Computed values

1. orthorhombic CeThN2Te (Cmmm, orthorhombic): DFT-HSE06 calculated energy gap 1.6 eV
2. La2CoSn4 (Amm2): r2SCAN+rVV10 site magnetic moment (max.) 1.26 μ_B, volume magnetization μ0M 0.00 T, abs(P(EF)) 0.0 %, energy of the lowest non-ferromagnetic order relative to the ferromagnetic state -17 meV per magnetic atom